Relaxed structures from a DFT study of an adatom of Sc on free-standing monolayer 2H-MoTe2

They can include metastable forms and reference structures, such as a clean host or a free molecule. Learned potentials proposed many of the starting structures, and made any amorphous part.

A slab (Mo36ScTe72, charge -1, net moment 4 μB), relaxed in HSE06:
109
Lattice="21.0747 0 0 -10.5374 18.2512 0 0 0 20" pbc="T T F"
Te 3.553 2.117 7.216
Te -3.492 14.179 7.247
Te 10.465 14.169 7.249
Te 7.033 2.04 7.277
Te 10.543 2.027 7.267
Te 14.055 2.026 7.266
Te 17.574 2.005 7.297
Te -1.749 5.042 7.277
Te 1.765 5.092 7.266
Te 5.277 5.106 7.277
Te 8.788 5.08 7.256
Te 12.3 5.072 7.264
Te 15.815 5.057 7.284
Te -3.514 8.102 7.267
Te -0.003 8.096 7.283
Te 3.508 8.127 7.255
Te 7.021 8.124 7.261
Te 10.536 8.116 7.265
Te 14.048 8.117 7.269
Te -1.76 11.143 7.265
Te 1.748 11.149 7.262
Te 5.25 11.148 7.261
Te 8.761 11.143 7.269
Te -5.275 11.158 7.272
Te 12.27 11.17 7.29
Te -7.04 14.22 7.316
Te 0.001 14.187 7.266
Te 3.503 14.187 7.263
Te 7.002 14.175 7.299
Te -5.245 17.235 7.285
Te -1.748 17.229 7.259
Te 1.752 17.229 7.257
Te 5.252 17.232 7.289
Te 8.724 17.186 7.267
Te 0.053 1.967 7.401
Te -8.755 17.263 7.436
Mo 12.303 3.044 9.049
Mo 8.795 3.062 9.047
Mo 7.045 6.109 9.049
Mo 10.54 6.086 9.048
Mo 0.007 18.239 9.047
Mo 7.07 0.002 9.055
Mo 14.022 0.001 9.056
Mo 3.679 0.224 9.082
Mo 15.804 3.021 9.069
Mo 1.893 3.122 9.086
Mo 5.283 3.084 9.062
Mo 19.287 3.051 9.089
Mo -3.498 6.081 9.062
Mo -0.002 6.063 9.069
Mo 3.505 6.131 9.059
Mo 14.05 6.087 9.053
Mo -5.265 9.122 9.054
Mo -1.764 9.12 9.055
Mo 1.762 9.13 9.054
Mo 5.255 9.131 9.051
Mo 8.774 9.122 9.054
Mo 12.284 9.124 9.055
Mo 6.997 12.13 9.063
Mo -3.503 12.165 9.055
Mo -0.002 12.157 9.051
Mo 3.499 12.163 9.054
Mo 10.481 12.168 9.075
Mo 14.049 12.153 9.064
Mo 12.154 15.065 9.093
Mo -5.186 15.177 9.069
Mo -1.75 15.197 9.052
Mo 1.757 15.203 9.051
Mo 5.236 15.195 9.069
Mo 8.749 15.177 9.099
Mo 10.342 18.131 9.144
Mo 7.002 18.228 9.088
Te -8.675 17.23 10.732
Te 0.057 2.046 10.796
Te 7.048 2.042 10.831
Te 10.541 2.027 10.827
Te 14.036 2.026 10.848
Te 5.288 5.116 10.834
Te 8.79 5.079 10.839
Te 12.295 5.071 10.835
Te 15.805 5.069 10.837
Te -3.516 8.111 10.845
Te -0.002 8.111 10.835
Te 7.02 8.12 10.84
Te 10.535 8.108 10.839
Te 14.048 8.115 10.838
Te -1.756 11.145 10.841
Te 5.24 11.139 10.849
Te -5.266 11.151 10.841
Te 1.746 11.151 10.842
Te 12.278 11.153 10.839
Te -7.014 14.19 10.834
Te 0.001 14.187 10.835
Te -1.738 17.23 10.841
Te 1.741 17.228 10.843
Te 17.549 2.019 10.872
Te 3.583 2.133 10.945
Te -1.76 5.075 10.868
Te 1.778 5.123 10.876
Te 3.511 8.134 10.852
Te 8.752 11.125 10.857
Te 6.97 14.144 10.854
Te 10.466 14.14 10.937
Te -3.476 14.174 10.869
Te 3.487 14.181 10.852
Te -5.206 17.234 10.853
Te 5.21 17.227 10.851
Te 8.627 17.14 10.972
Sc -10.419 18.226 12.784

A slab (Mo36ScTe72, charge -1, net moment 2 μB), relaxed in HSE06:
109
Lattice="21.0747 0 0 -10.5374 18.2512 0 0 0 20" pbc="T T F"
Te -8.745 17.315 7.223
Te 7.028 2.035 7.264
Te 10.542 2.026 7.269
Te 14.061 2.012 7.288
Te 17.574 2.003 7.279
Te 0.014 2.066 7.262
Te 3.517 2.065 7.283
Te -1.757 5.061 7.286
Te 1.754 5.092 7.26
Te 5.263 5.079 7.267
Te 8.778 5.067 7.269
Te 12.293 5.07 7.272
Te 15.808 5.06 7.268
Te -3.514 8.104 7.27
Te -0.006 8.113 7.267
Te 3.494 8.109 7.267
Te 7.003 8.095 7.275
Te 10.516 8.118 7.291
Te 14.047 8.111 7.275
Te -5.247 11.137 7.251
Te -1.755 11.149 7.273
Te 1.749 11.149 7.27
Te 5.247 11.133 7.301
Te 8.707 11.113 7.251
Te 12.281 11.166 7.319
Te 6.982 14.145 7.28
Te -7.012 14.193 7.301
Te -3.509 14.189 7.267
Te -0.004 14.19 7.265
Te 3.505 14.193 7.299
Te -1.755 17.236 7.274
Te 1.761 17.233 7.272
Te 5.284 17.213 7.298
Te -5.27 17.251 7.288
Te 10.566 14.193 7.43
Te 8.843 17.18 7.406
Mo 3.514 0.047 9.071
Mo 7.035 0.018 9.056
Mo 10.546 -0.001 9.056
Mo 17.528 0.011 9.089
Mo 0.135 0.108 9.09
Mo 8.783 3.04 9.054
Mo 12.294 3.04 9.057
Mo 15.823 3.041 9.063
Mo 19.321 3.028 9.072
Mo 1.752 3.098 9.065
Mo 5.285 3.065 9.057
Mo 0.007 6.094 9.059
Mo 3.501 6.093 9.058
Mo 7.017 6.074 9.059
Mo 10.528 6.076 9.059
Mo 14.056 6.075 9.056
Mo 17.554 6.081 9.058
Mo -5.258 9.123 9.059
Mo -1.757 9.118 9.056
Mo 1.744 9.125 9.06
Mo 5.241 9.09 9.068
Mo 8.728 9.114 9.078
Mo 12.293 9.1 9.067
Mo 10.399 12.008 9.096
Mo -6.943 12.127 9.074
Mo 6.995 12.124 9.101
Mo -3.509 12.155 9.058
Mo 0.002 12.165 9.058
Mo 3.486 12.154 9.076
Mo 8.619 15.084 9.149
Mo -5.233 15.212 9.063
Mo -1.751 15.197 9.054
Mo 1.732 15.211 9.063
Mo 5.259 15.193 9.097
Mo -8.647 15.422 9.092
Mo 3.513 18.227 9.073
Te 10.646 14.155 10.748
Te 7.031 2.035 10.846
Te 10.539 2.027 10.841
Te 14.052 2.025 10.839
Te 3.526 2.076 10.845
Te -1.758 5.074 10.839
Te 5.262 5.077 10.847
Te 8.779 5.062 10.844
Te 12.294 5.068 10.841
Te 15.805 5.068 10.849
Te -3.512 8.104 10.845
Te -0.01 8.113 10.849
Te 10.524 8.102 10.843
Te 14.055 8.103 10.845
Te -1.755 11.147 10.841
Te 12.306 11.134 10.838
Te -3.499 14.189 10.848
Te -0.014 14.189 10.85
Te -1.755 17.235 10.835
Te -5.255 17.253 10.838
Te 8.84 17.263 10.797
Te 17.562 2.035 10.869
Te 0.023 2.097 10.888
Te 1.756 5.1 10.859
Te 3.486 8.101 10.856
Te 6.995 8.078 10.861
Te -5.232 11.129 10.877
Te 1.733 11.143 10.858
Te 5.217 11.103 10.861
Te 8.707 11.083 10.939
Te -6.973 14.191 10.852
Te 3.463 14.188 10.855
Te 1.745 17.235 10.854
Te 5.261 17.232 10.88
Te 6.89 14.098 10.975
Te -8.722 17.333 10.953
Sc 8.921 15.224 12.777

A slab (Mo36ScTe72, charge -1, net moment 4 μB), relaxed in HSE06:
109
Lattice="21.0747 0 0 -10.5374 18.2512 0 0 0 20" pbc="T T F"
Te 5.25 11.144 7.25
Te -7 14.179 7.25
Te -0.015 14.19 7.249
Te 6.972 14.173 7.226
Te 5.209 17.192 7.206
Te 3.523 2.039 7.304
Te 7.031 2.03 7.281
Te 10.546 2.026 7.255
Te 14.075 2.005 7.286
Te 17.619 2.01 7.34
Te 0.036 2.111 7.272
Te -1.749 5.104 7.263
Te 1.771 5.093 7.3
Te 5.279 5.075 7.268
Te 8.792 5.071 7.261
Te 12.308 5.06 7.264
Te 15.82 5.059 7.257
Te -3.511 8.114 7.263
Te 0.001 8.124 7.257
Te 3.512 8.122 7.258
Te 7.027 8.113 7.259
Te 10.541 8.115 7.256
Te 14.053 8.106 7.256
Te -5.265 11.147 7.253
Te -1.762 11.155 7.255
Te 1.741 11.152 7.253
Te 8.767 11.166 7.276
Te 12.295 11.159 7.269
Te -3.518 14.198 7.273
Te 3.492 14.184 7.28
Te 10.537 14.206 7.297
Te -5.264 17.243 7.279
Te -1.758 17.235 7.26
Te 1.734 17.227 7.259
Te -8.767 17.236 7.353
Te 8.828 17.273 7.44
Mo 10.527 0.002 9.047
Mo 8.802 3.044 9.05
Mo 12.296 3.027 9.047
Mo 7.036 6.086 9.048
Mo 10.549 6.088 9.043
Mo 14.068 6.08 9.045
Mo -5.27 9.128 9.042
Mo -1.751 9.136 9.046
Mo 1.75 9.135 9.047
Mo 5.266 9.129 9.045
Mo 8.78 9.122 9.044
Mo 12.3 9.12 9.043
Mo 3.494 12.139 9.046
Mo -3.515 12.158 9.046
Mo -0.011 12.17 9.044
Mo -1.751 15.207 9.049
Mo 1.718 15.202 9.047
Mo 3.579 0.021 9.095
Mo 0.145 0.214 9.146
Mo -1.675 3.144 9.091
Mo 1.791 3.08 9.1
Mo 5.286 3.063 9.071
Mo 15.817 3.063 9.062
Mo -3.517 6.093 9.054
Mo -0.011 6.127 9.065
Mo 3.542 6.117 9.058
Mo -6.999 12.161 9.052
Mo 6.971 12.167 9.051
Mo 10.538 12.156 9.057
Mo -8.704 15.122 9.085
Mo 8.673 15.06 9.075
Mo -5.272 15.208 9.065
Mo 5.254 15.206 9.06
Mo -3.495 18.241 9.06
Mo 3.495 18.195 9.055
Mo 6.81 18.183 9.078
Te 8.762 17.233 10.729
Te 7.051 2.032 10.838
Te 10.548 2.026 10.84
Te 14.06 2.007 10.822
Te 17.589 2.018 10.817
Te 1.783 5.142 10.847
Te 5.291 5.093 10.849
Te 8.798 5.075 10.831
Te 12.306 5.064 10.824
Te 15.81 5.073 10.849
Te -3.516 8.126 10.83
Te -0.001 8.144 10.848
Te 3.516 8.137 10.84
Te 7.029 8.117 10.83
Te 10.542 8.114 10.829
Te 14.053 8.107 10.829
Te -5.259 11.139 10.839
Te 5.245 11.139 10.843
Te 12.3 11.145 10.831
Te -1.76 11.157 10.835
Te 1.739 11.155 10.837
Te 8.762 11.153 10.824
Te -3.504 14.187 10.833
Te -0.014 14.186 10.843
Te 3.481 14.176 10.821
Te -1.745 17.23 10.842
Te 1.726 17.224 10.839
Te 3.555 2.054 10.876
Te -1.766 5.15 10.875
Te -6.974 14.144 10.883
Te 6.951 14.148 10.899
Te 10.531 14.174 10.853
Te -8.688 17.178 10.855
Te -5.22 17.229 10.867
Te 5.177 17.183 10.922
Te 0.027 2.216 10.963
Sc 10.464 18.163 12.794

A slab (Mo36ScTe72, charge -1), relaxed in HSE06:
109
Lattice="21.0747 0 0 -10.5374 18.2512 0 0 0 20" pbc="T T F"
Te 7.032 2.039 7.241
Te 10.544 2.032 7.245
Te 0.01 2.052 7.245
Te 1.753 5.084 7.239
Te 5.265 5.081 7.243
Te 8.78 5.074 7.245
Te 12.292 5.078 7.25
Te 15.806 5.063 7.247
Te -3.514 8.103 7.248
Te -0.006 8.108 7.244
Te 3.494 8.107 7.242
Te 7.005 8.101 7.25
Te 14.045 8.12 7.249
Te -5.245 11.14 7.229
Te -1.751 11.146 7.248
Te 1.749 11.146 7.246
Te 8.707 11.126 7.219
Te -3.499 14.188 7.245
Te 0 14.188 7.242
Te 6.975 14.15 7.245
Te -1.749 17.238 7.25
Te 1.762 17.236 7.249
Te -8.741 17.321 7.208
Te 14.06 2.016 7.264
Te 17.57 2 7.261
Te 3.521 2.061 7.262
Te -1.758 5.056 7.263
Te 10.516 8.131 7.269
Te 5.246 11.136 7.279
Te 12.279 11.187 7.302
Te -6.989 14.195 7.259
Te 3.501 14.191 7.272
Te -5.258 17.249 7.261
Te 5.28 17.214 7.276
Te 10.564 14.221 7.411
Te 8.831 17.182 7.375
Mo 3.53 0.039 9.048
Mo 7.041 0.019 9.032
Mo 10.548 0.004 9.032
Mo 8.786 3.047 9.03
Mo 12.295 3.046 9.034
Mo 15.819 3.042 9.042
Mo 19.32 3.024 9.05
Mo 1.748 3.085 9.042
Mo 5.288 3.068 9.033
Mo 0.005 6.088 9.036
Mo 3.502 6.089 9.034
Mo 7.019 6.08 9.035
Mo 10.527 6.085 9.035
Mo 14.055 6.085 9.033
Mo 17.555 6.079 9.035
Mo -5.261 9.125 9.036
Mo -1.755 9.117 9.033
Mo 1.745 9.122 9.036
Mo 5.242 9.09 9.043
Mo 12.296 9.112 9.042
Mo -6.934 12.149 9.05
Mo -3.501 12.153 9.035
Mo 0.003 12.162 9.034
Mo -5.222 15.212 9.04
Mo -1.744 15.2 9.031
Mo 1.733 15.212 9.039
Mo 3.512 18.232 9.05
Mo 17.53 0.004 9.071
Mo 0.125 0.086 9.066
Mo 8.725 9.131 9.053
Mo 10.383 12.027 9.071
Mo 7.002 12.137 9.074
Mo 3.481 12.155 9.05
Mo 8.595 15.097 9.119
Mo 5.253 15.191 9.07
Mo -8.607 15.409 9.065
Te 10.637 14.187 10.716
Te 7.035 2.039 10.821
Te 10.54 2.033 10.817
Te 14.05 2.028 10.818
Te 17.558 2.034 10.845
Te 3.531 2.072 10.818
Te -1.759 5.07 10.817
Te 1.756 5.092 10.833
Te 5.265 5.079 10.823
Te 8.78 5.069 10.82
Te 12.292 5.077 10.817
Te 15.803 5.071 10.825
Te -3.512 8.104 10.82
Te -0.009 8.109 10.825
Te 3.487 8.099 10.831
Te 6.998 8.085 10.836
Te 10.523 8.116 10.816
Te 14.052 8.112 10.823
Te -1.751 11.144 10.819
Te 1.734 11.14 10.834
Te 5.22 11.107 10.831
Te 12.302 11.156 10.805
Te -6.954 14.192 10.844
Te -3.489 14.188 10.824
Te -0.01 14.187 10.826
Te 3.461 14.187 10.833
Te -1.749 17.238 10.812
Te 1.745 17.237 10.83
Te -5.242 17.251 10.817
Te 8.831 17.257 10.786
Te 0.02 2.082 10.86
Te -5.231 11.133 10.851
Te 8.707 11.099 10.921
Te 6.894 14.108 10.945
Te 5.255 17.229 10.857
Te -8.715 17.337 10.917
Sc 8.865 15.145 12.792

A slab (Mo36ScTe72, charge -2, net moment 3 μB), relaxed in r2SCAN+rVV10:
109
Lattice="21.2375 0 0 -10.6187 18.3922 0 0 0 20" pbc="T T F"
Te 0.053 2.096 7.243
Te 7.072 2.037 7.333
Te 10.607 2.036 7.339
Te 14.118 2.015 7.306
Te 3.541 2.051 7.346
Te 5.31 5.11 7.327
Te 8.847 5.105 7.326
Te 12.39 5.09 7.344
Te -3.536 8.201 7.311
Te -0.005 8.184 7.332
Te 3.531 8.176 7.327
Te 7.075 8.173 7.326
Te 10.62 8.175 7.331
Te 14.165 8.172 7.329
Te -5.307 11.242 7.332
Te -1.769 11.248 7.328
Te 1.761 11.243 7.328
Te 5.295 11.232 7.34
Te 8.832 11.246 7.341
Te 12.389 11.248 7.33
Te -7.053 14.293 7.3
Te -3.537 14.309 7.333
Te -0.002 14.308 7.331
Te 7.025 14.27 7.288
Te -5.317 17.366 7.333
Te -1.775 17.366 7.329
Te -1.771 5.125 7.371
Te 1.776 5.112 7.355
Te 15.945 5.098 7.374
Te 3.533 14.309 7.356
Te 10.605 14.326 7.383
Te -8.874 17.377 7.405
Te 1.772 17.368 7.359
Te 5.343 17.383 7.424
Te 17.733 2.078 7.477
Te 8.883 17.369 7.464
Mo 3.574 0.018 9.136
Mo 12.381 3.031 9.139
Mo 1.759 3.055 9.149
Mo 5.317 3.075 9.127
Mo 8.837 3.065 9.123
Mo 3.557 6.143 9.126
Mo 7.08 6.129 9.119
Mo 10.611 6.126 9.12
Mo 14.145 6.141 9.126
Mo -3.534 6.22 9.141
Mo 0.016 6.165 9.135
Mo -5.296 9.2 9.122
Mo -1.782 9.214 9.125
Mo 1.766 9.205 9.122
Mo 5.301 9.184 9.122
Mo 8.84 9.192 9.119
Mo 12.395 9.2 9.117
Mo 3.521 12.248 9.13
Mo 10.615 12.235 9.127
Mo -7.067 12.275 9.122
Mo -3.535 12.267 9.122
Mo -0.005 12.268 9.125
Mo 7.048 12.272 9.139
Mo -8.755 15.264 9.142
Mo -5.312 15.313 9.126
Mo -1.767 15.327 9.126
Mo 1.749 15.318 9.141
Mo -3.54 18.381 9.124
Mo -0.023 18.387 9.132
Mo 14.126 0.039 9.161
Mo 0.046 0.238 9.172
Mo 15.758 3.036 9.157
Mo -1.537 3.083 9.168
Mo 8.697 15.191 9.158
Mo 5.331 15.26 9.157
Mo 7.087 18.381 9.24
Te 7.075 2.037 10.915
Te 10.591 2.039 10.923
Te 3.561 2.053 10.929
Te 17.723 2.187 10.882
Te 1.786 5.131 10.918
Te 5.316 5.115 10.919
Te 8.846 5.109 10.914
Te 12.381 5.105 10.911
Te 15.924 5.136 10.907
Te -1.757 5.167 10.926
Te -3.539 8.22 10.947
Te -0.002 8.198 10.921
Te 3.533 8.179 10.919
Te 7.078 8.171 10.913
Te 10.621 8.176 10.905
Te 14.159 8.182 10.913
Te -5.306 11.242 10.911
Te 1.755 11.236 10.922
Te 5.29 11.218 10.919
Te 8.839 11.231 10.914
Te 12.394 11.238 10.912
Te -1.772 11.25 10.918
Te -3.536 14.305 10.916
Te -0.016 14.299 10.929
Te 3.513 14.279 10.929
Te 10.626 14.286 10.899
Te 8.974 17.302 10.89
Te -8.829 17.368 10.896
Te -5.304 17.362 10.923
Te -1.784 17.364 10.925
Te 1.736 17.364 10.929
Te 14.096 2.029 11.008
Te 7.021 14.246 11.025
Te -7.038 14.28 10.961
Te 5.263 17.336 10.973
Te 0.076 2.112 11.097
Sc 17.759 0.042 12.757

A slab (Mo36ScTe72, charge -2, net moment 1 μB), relaxed in r2SCAN+rVV10:
109
Lattice="21.2375 0 0 -10.6187 18.3922 0 0 0 20" pbc="T T F"
Te 0.083 2.062 7.224
Te 7.079 2.042 7.32
Te 10.605 2.041 7.339
Te 14.1 2.016 7.291
Te 1.778 5.113 7.333
Te 5.314 5.117 7.322
Te 8.847 5.114 7.326
Te 12.386 5.097 7.336
Te -3.539 8.21 7.29
Te -0.012 8.172 7.327
Te 3.529 8.178 7.331
Te 7.076 8.183 7.321
Te 10.621 8.184 7.332
Te 14.166 8.175 7.333
Te -5.309 11.247 7.333
Te -1.767 11.242 7.333
Te 1.76 11.24 7.321
Te 5.298 11.241 7.337
Te 8.833 11.262 7.344
Te 12.387 11.255 7.325
Te -7.053 14.301 7.311
Te -3.531 14.304 7.323
Te -0.002 14.305 7.327
Te 7.031 14.291 7.285
Te -8.816 17.367 7.35
Te -5.296 17.364 7.328
Te -1.772 17.364 7.325
Te 1.762 17.366 7.346
Te 3.55 2.054 7.354
Te 17.711 2.071 7.442
Te -1.782 5.074 7.411
Te 15.94 5.084 7.386
Te 3.534 14.311 7.354
Te 10.614 14.344 7.381
Te 5.325 17.391 7.402
Te 8.906 17.392 7.466
Mo 7.088 0 9.119
Mo 12.38 3.042 9.136
Mo 1.752 3.073 9.139
Mo 5.337 3.083 9.12
Mo 8.833 3.069 9.119
Mo 3.551 6.134 9.12
Mo 7.078 6.143 9.116
Mo 10.613 6.131 9.119
Mo 14.132 6.14 9.126
Mo 0.039 6.153 9.128
Mo -3.554 6.259 9.139
Mo -5.287 9.206 9.122
Mo -1.787 9.199 9.123
Mo 1.755 9.207 9.119
Mo 5.306 9.192 9.119
Mo 8.837 9.2 9.119
Mo 12.395 9.212 9.117
Mo 3.518 12.246 9.126
Mo -7.075 12.277 9.121
Mo -3.534 12.271 9.12
Mo 0.004 12.267 9.122
Mo 7.045 12.291 9.136
Mo 10.623 12.253 9.125
Mo -8.759 15.315 9.138
Mo -5.294 15.311 9.123
Mo -1.768 15.321 9.122
Mo 1.746 15.322 9.136
Mo 5.331 15.285 9.15
Mo -7.037 18.387 9.129
Mo -0.021 18.384 9.127
Mo 14.102 0.044 9.152
Mo 17.677 0.008 9.211
Mo 0.164 0.192 9.154
Mo -1.534 2.951 9.157
Mo 15.745 2.99 9.155
Mo 8.71 15.206 9.152
Te 7.08 2.042 10.918
Te 10.589 2.042 10.915
Te 3.567 2.055 10.905
Te 17.711 2.163 10.889
Te -1.765 5.11 10.873
Te 1.788 5.127 10.925
Te 5.319 5.119 10.915
Te 8.844 5.116 10.909
Te 12.376 5.11 10.916
Te 15.92 5.119 10.892
Te -0.007 8.181 10.918
Te 3.531 8.178 10.907
Te 7.077 8.18 10.914
Te 10.62 8.184 10.903
Te 14.161 8.184 10.909
Te -5.308 11.248 10.909
Te -1.769 11.245 10.91
Te 1.756 11.234 10.922
Te 5.291 11.227 10.916
Te 8.84 11.248 10.908
Te 12.392 11.247 10.916
Te -7.039 14.291 10.944
Te -3.53 14.302 10.919
Te -0.014 14.298 10.925
Te 3.516 14.285 10.918
Te 10.633 14.31 10.894
Te 8.979 17.347 10.856
Te -8.78 17.362 10.932
Te -5.285 17.362 10.918
Te -1.781 17.363 10.918
Te 1.729 17.362 10.929
Te 14.075 2.025 11.014
Te -3.54 8.228 10.966
Te 7.027 14.269 11.018
Te 5.252 17.35 10.956
Te 0.108 2.073 11.089
Sc 17.753 0.008 12.776

A slab (Mo36ScTe72, charge -2, net moment 3 μB), relaxed in r2SCAN+rVV10:
109
Lattice="21.2375 0 0 -10.6187 18.3922 0 0 0 20" pbc="T T F"
Te 3.562 2.049 7.342
Te 7.085 2.037 7.324
Te 10.609 2.033 7.33
Te 14.109 1.999 7.292
Te 0.072 2.092 7.259
Te -1.748 5.131 7.341
Te 1.788 5.121 7.348
Te 5.321 5.115 7.324
Te 8.857 5.109 7.323
Te 12.4 5.083 7.344
Te -3.534 8.187 7.318
Te 0 8.185 7.331
Te 3.539 8.182 7.326
Te 7.083 8.182 7.327
Te 10.625 8.178 7.332
Te 14.166 8.163 7.327
Te -5.312 11.236 7.333
Te -1.772 11.241 7.325
Te 1.759 11.239 7.325
Te 5.298 11.238 7.335
Te 8.833 11.263 7.347
Te 12.382 11.251 7.33
Te -7.066 14.3 7.318
Te -3.538 14.298 7.325
Te -0.009 14.297 7.325
Te 7.022 14.295 7.312
Te -8.816 17.373 7.342
Te -5.299 17.361 7.327
Te -1.776 17.356 7.319
Te 5.27 17.351 7.348
Te 15.961 5.072 7.381
Te 3.522 14.294 7.352
Te 10.603 14.348 7.378
Te 1.752 17.355 7.352
Te 17.741 2.049 7.488
Te 8.88 17.42 7.492
Mo 3.582 -0.001 9.13
Mo 14.122 0.011 9.149
Mo 12.382 3.019 9.136
Mo 1.792 3.07 9.138
Mo 5.337 3.076 9.12
Mo 8.846 3.065 9.118
Mo 7.09 6.135 9.116
Mo 10.621 6.124 9.119
Mo 14.155 6.134 9.126
Mo -3.493 6.193 9.14
Mo 0.016 6.163 9.132
Mo 3.567 6.15 9.121
Mo -5.302 9.191 9.122
Mo -1.778 9.212 9.124
Mo 1.769 9.208 9.121
Mo 5.307 9.194 9.122
Mo 8.847 9.202 9.121
Mo 12.4 9.201 9.118
Mo 3.52 12.239 9.129
Mo -7.077 12.268 9.122
Mo -3.536 12.261 9.12
Mo -0.008 12.262 9.123
Mo 7.038 12.276 9.141
Mo 10.619 12.259 9.129
Mo -8.778 15.324 9.14
Mo -5.3 15.311 9.122
Mo -1.771 15.318 9.121
Mo 1.74 15.303 9.136
Mo -3.528 18.381 9.118
Mo -0.034 18.384 9.124
Mo 0.183 0.193 9.157
Mo 15.749 2.996 9.154
Mo -1.524 3.123 9.16
Mo 8.722 15.217 9.159
Mo 5.288 15.3 9.157
Mo 6.926 18.31 9.211
Te 17.742 2.138 10.835
Te 8.957 17.379 10.842
Te 7.087 2.037 10.911
Te 10.592 2.033 10.92
Te 3.58 2.052 10.916
Te 1.8 5.134 10.913
Te 5.326 5.116 10.913
Te 8.854 5.11 10.91
Te 12.391 5.095 10.908
Te 15.94 5.105 10.895
Te -1.735 5.165 10.947
Te -3.536 8.204 10.938
Te 0.004 8.196 10.919
Te 3.54 8.182 10.916
Te 7.084 8.176 10.911
Te 10.626 8.176 10.904
Te 14.161 8.171 10.915
Te -5.31 11.237 10.908
Te -1.775 11.244 10.918
Te 1.752 11.233 10.923
Te 5.29 11.222 10.926
Te 8.841 11.247 10.913
Te 12.39 11.242 10.914
Te -7.05 14.291 10.938
Te -3.537 14.296 10.916
Te -0.023 14.291 10.928
Te 3.498 14.266 10.928
Te 10.626 14.315 10.904
Te -8.779 17.369 10.945
Te -5.287 17.36 10.917
Te -1.784 17.356 10.921
Te 1.717 17.354 10.919
Te 14.089 2.004 11.01
Te 7.018 14.273 11.001
Te 5.185 17.303 11.037
Te 0.101 2.107 11.056
Sc 17.726 0.019 12.741

A slab (Mo36ScTe72, charge -2, net moment 3 μB), relaxed in r2SCAN+rVV10:
109
Lattice="21.2375 0 0 -10.6187 18.3922 0 0 0 20" pbc="T T F"
Te 0.079 2.061 7.242
Te 7.078 2.04 7.329
Te 10.605 2.039 7.346
Te 14.098 2.016 7.295
Te 1.776 5.111 7.345
Te 5.312 5.114 7.331
Te 8.846 5.112 7.333
Te 12.385 5.096 7.345
Te -3.54 8.208 7.3
Te -0.011 8.17 7.336
Te 3.528 8.175 7.34
Te 7.075 8.181 7.33
Te 10.619 8.181 7.338
Te 14.165 8.173 7.338
Te -5.309 11.245 7.338
Te -1.767 11.24 7.34
Te 1.761 11.239 7.331
Te 5.296 11.238 7.344
Te 12.386 11.253 7.332
Te -7.055 14.3 7.32
Te -3.531 14.303 7.331
Te -0.001 14.304 7.336
Te 7.03 14.293 7.31
Te -5.298 17.363 7.336
Te -1.773 17.363 7.332
Te 3.547 2.052 7.365
Te -1.782 5.075 7.421
Te 15.939 5.085 7.391
Te 8.832 11.259 7.352
Te 3.533 14.309 7.363
Te 10.615 14.339 7.384
Te -8.818 17.365 7.36
Te 1.761 17.364 7.355
Te 5.323 17.392 7.421
Te 17.71 2.071 7.467
Te 8.903 17.398 7.49
Mo 12.381 3.04 9.144
Mo 5.335 3.079 9.13
Mo 8.833 3.068 9.127
Mo 3.55 6.132 9.13
Mo 7.077 6.139 9.124
Mo 10.612 6.129 9.126
Mo 14.131 6.141 9.133
Mo 0.037 6.153 9.14
Mo -3.554 6.255 9.147
Mo -5.291 9.204 9.128
Mo -1.786 9.198 9.131
Mo 1.754 9.205 9.128
Mo 5.304 9.191 9.128
Mo 8.838 9.199 9.126
Mo 12.395 9.208 9.123
Mo 3.52 12.245 9.136
Mo -7.074 12.274 9.128
Mo -3.535 12.268 9.127
Mo 0.002 12.265 9.13
Mo 7.043 12.28 9.146
Mo 10.622 12.253 9.133
Mo -8.766 15.31 9.147
Mo -5.294 15.311 9.13
Mo -1.769 15.321 9.129
Mo 1.75 15.318 9.145
Mo -7.039 18.385 9.139
Mo -3.531 18.389 9.127
Mo -0.023 18.383 9.134
Mo 14.101 0.047 9.16
Mo 17.668 0.005 9.24
Mo 0.171 0.19 9.171
Mo -1.532 2.962 9.175
Mo 15.735 2.997 9.165
Mo 1.751 3.072 9.152
Mo 8.73 15.205 9.164
Mo 5.317 15.287 9.164
Te 7.081 2.04 10.925
Te 10.589 2.041 10.923
Te 3.568 2.053 10.916
Te 17.7 2.179 10.896
Te -1.766 5.117 10.889
Te 1.788 5.128 10.937
Te 5.318 5.117 10.924
Te 8.844 5.114 10.917
Te 12.376 5.109 10.923
Te 15.915 5.124 10.904
Te -0.008 8.182 10.928
Te 3.53 8.177 10.917
Te 7.077 8.178 10.921
Te 10.62 8.181 10.91
Te 14.159 8.184 10.917
Te -5.308 11.246 10.916
Te -1.769 11.243 10.918
Te 1.755 11.232 10.931
Te 5.29 11.223 10.928
Te 8.84 11.244 10.917
Te 12.392 11.244 10.922
Te -7.04 14.289 10.949
Te -3.531 14.3 10.926
Te -0.014 14.296 10.933
Te 3.511 14.28 10.933
Te 10.638 14.302 10.909
Te 8.989 17.342 10.873
Te -8.776 17.357 10.945
Te -5.285 17.36 10.926
Te -1.781 17.362 10.927
Te 1.727 17.361 10.936
Te 14.075 2.022 11.028
Te -3.542 8.227 10.971
Te 7.029 14.268 11.015
Te 5.241 17.347 10.981
Te 0.105 2.073 11.104
Sc 17.757 0.025 12.758
